DFT results

r2SCAN ΔSCF on r2SCAN+rVV10 geometries run on (001)-oriented monoclinic HfO2 after surface hydroxylation (7.6 × 10¹⁴ OH/cm² in bridging sites), surface Hf atom (bonded to 6 O, and to Cl of the adsorbate; 1.1 Å below the adsorbate-free surface's top heavy atom) beside intact adsorbed MoO2Cl2, surface coverage 0.95 nm⁻² (remark: its lab check passed, but had no case like this; its calibration, in a metal, may not carry over; less sure for a transition metal in a compound) finished: Hf 4f7/2 binding energy (referenced to the vacuum level of the adsorbate-free surface, calibrated to one measured line) = 21.33 eV